r²SCAN+rVV10 run on 2D MoS₂ (one monolayer thick) after uptake of 5.7 H atoms per nm², 1.40 nm² slab cell (remark: a rebuilt layer, which a real surface needn't reach; from a provisional projection; its electronic state is in doubt) finished: mean H-S ICOHP (added H bonded to 1 S) = -6.92 eV, mean H-S bond order ICOBI (added H bonded to 1 S) = 0.88
r²SCAN on r²SCAN+rVV10 geometries run on pristine Cu(111), C atom (bonded to 3 H and N; one of 8 alike) of intact adsorbed Ge(NMe2)4, θ = 1.14 nm⁻² (remark: the hole is probably overscreened in this small cell) finished: Bader charge of C (with the core hole, counting its charge) = -0.81 e, adsorbate's gain of Bader electrons with the core hole (which overstates the charge transfer) = 0.44